Within LDA, wurtzite GaN with Mg on 16.7% of the cation sites and Ti on 16.7% of the cation sites ((0001) film at -2% biaxial strain, one quasi-random Ga32Mg8Ti8N48 cell) (remark: the same calculation in r2SCAN+rVV10 missed its lab check) is found to have an ε∞ (E ⊥ c) of 6.16 and an extraordinary component of the high-frequency dielectric tensor, E ∥ c of 6.49.